attack of OH⁻(aq) that breaks the Y–O bond of Y(OH)2(H2O)-OSi(OH)3 (a cluster representing yttrium silicate), hydrolysis reaction, 3 additional explicit waters, etchant concentration 1 mol/L / r²SCAN-D4/SMD//B3LYP-D4 (remark: this method missed its lab check; the change with temperature is unreliable; the metal has fewer neighbors than in many solids, so may react far more easily than its film; the metal may hold too few waters; ωB97M-V's barriers on metals are below measured ones; forms with a further bridge, which can be much lower, were left out) / log10 of the Eyring rate per bond in s⁻¹ (80 °C, 1 mol/L of etchant): 8.6
the aqueous cleavage of the Ge-O bond of Ge(OH)3-OSiH3 (a cluster model of SiGe's oxide) by HBr, 3 further explicit waters, etchant at 1 mol/L, its parts already together, associative path / ωB97M-V/C-PCM//B3LYP-D4 (remark: this method missed its lab check; the change with temperature is unreliable) / log10 of the Eyring rate per bond in s⁻¹ (80 °C, 1 mol/L of preassociated etchant): 5.6
cleavage of the Si–O bond in Si(OSiH3)2(CH3)-OSiH3, a molecular model of low-k organosilicate glass, by aqueous H3PO4 + H3O⁺, direct reaction with 1 M pre-associated etchant without forming an adduct, 3 extra explicit solvent waters / r²SCAN-D4/SMD//B3LYP-D4 (remark: this method missed its lab check; the change with temperature is unreliable) / log10 of the Eyring rate per bond in s⁻¹ (80 °C, 1 mol/L of preassociated etchant): 0.7 / log10 of the Eyring rate per bond in s⁻¹ (160 °C, 1 mol/L of preassociated etchant): 1.2
cleavage of the Si–Si bond in the Si cluster model SiH2(OH)-SiH3 by aqueous F⁻, plus 3 explicit H2O, etchant conc. 1 M, proceeding associatively / DLPNO-CCSD(T)/CBS//B3LYP-D4 plus ωB97M-V/SMD solvation (remark: this method missed its lab check; the change with temperature is unreliable) / log10 of the Eyring rate per bond in s⁻¹ (80 °C, 1 mol/L of etchant): 2.8
aqueous-phase scission of the Si-C linkage by H3PO4 in the SiF3-CH3 cluster representing a low-κ SiCOH dielectric, plus 3 explicit H2O, etchant conc. 1 M, proceeding associatively / PBE0-D3(BJ)/SMD//B3LYP-D4 (remark: this method missed its lab check; the change with temperature is unreliable) / log10 of the Eyring rate per bond in s⁻¹ (80 °C, 1 mol/L of etchant): -11.7 / log10 of the Eyring rate per bond in s⁻¹ (160 °C, 1 mol/L of etchant): -9.1
aqueous-phase scission of the silicon–oxygen bond in Si(OH)F2-OSi(OH)3 (a molecular model for SiO2) by the OH⁻ ion, plus 3 explicit H2O, etchant conc. 1 M, proceeding associatively / r²SCAN-D4/SMD//B3LYP-D4 (remark: this method missed its lab check; the change with temperature is unreliable) / log10 of the Eyring rate per bond in s⁻¹ (80 °C, 1 mol/L of etchant): 5.3
aqueous-phase scission of the germanium–silicon bond in GeH(GeH3)(SiH3)-SiH3 (a molecular model for SiGe) by the HF2⁻ ion, 3 additional explicit water molecules, 1 M etchant, direct pathway without adduct formation / ωB97M-V/C-PCM//B3LYP-D4 (remark: this method missed its lab check; the change with temperature is unreliable; ωB97M-V's barriers for Ge and SiGe are far above those from measured etch rates) / log10 of the Eyring rate per bond in s⁻¹ (80 °C, 1 mol/L of etchant): -14.7
the aqueous cleavage of the Ge-H bond of GeH(GeH3)2-H (a cluster model of germanium) by HO2⁻ (keeping its O-O bond), 3 further explicit waters, etchant at 1 mol/L, direct path with no adduct / LC-ωPBE-D3(BJ)/SMD//B3LYP-D4 (remark: this method missed its lab check; the change with temperature is unreliable; ωB97M-V's barriers for Ge and SiGe are far above those from measured etch rates) / log10 of the Eyring rate per bond in s⁻¹ (80 °C, 1 mol/L of etchant): -8.9
aqueous oxidation of the Si-Si bond of SiH(GeH3)2-SiH3 (a cluster model of SiGe) by HO2⁻, 1 M etchant, +3 explicit H2O, multi-step oxidation / r²SCAN-D4/SMD//B3LYP-D4 (remark: this method missed its lab check; the change with temperature is unreliable) / log10 of the Eyring rate per bond in s⁻¹ (80 °C, 1 mol/L of etchant): 5.8
aqueous cleavage of the Sb-O bond of Sb(OH)2-OSb(OH)2 (a cluster model of the native oxide of a III-V compound of Sb) by H2O2 (keeping its O-O bond), plus 3 explicit H2O, etchant conc. 1 M, proceeding associatively / LC-ωPBE-D3(BJ)/SMD//B3LYP-D4 (remark: this method missed its lab check; the change with temperature is unreliable) / log10 of the Eyring rate per bond in s⁻¹ (80 °C, 1 mol/L of etchant): 0.0
aqueous-phase Si–C scission by OH⁻ in the Si(CH2SiH3)F2-CH2SiH3 cluster model of SiC or SiCO, plus 3 explicit H2O, etchant conc. 1 M, proceeding associatively / r²SCAN-D4/SMD//B3LYP-D4 (remark: this method missed its lab check; the change with temperature is unreliable) / log10 of the Eyring rate per bond in s⁻¹ (80 °C, 1 mol/L of etchant): -3.9
the aqueous oxidation of the Ge-Ge bond of GeH(GeH3)F-GeH3 (a cluster model of germanium) by peracetic acid, 3 further explicit waters, etchant at 1 mol/L, multistep oxidation / ωB97M-V/C-PCM//B3LYP-D4 (remark: this method missed its lab check; the change with temperature is unreliable; ωB97M-V's barriers for Ge and SiGe are far above those from measured etch rates) / log10 of the Eyring rate per bond in s⁻¹ (80 °C, 1 mol/L of etchant): -9.3